Computed values

intermediate in the aqueous cleavage of the Mo-O bond of MoO2(OH)-OMoO2OH (a cluster model of MoO3) by HF2⁻ with NH4⁺, 3 further explicit waters, etchant at 1 mol/L, its parts already together, a path on which the metal first binds the new group; at this point: with the bond whole and a new group other than water on the metal by ωB97M-V/SMD//B3LYP-D4 -> Wiberg bond index of the newly formed Mo–F bond 0.56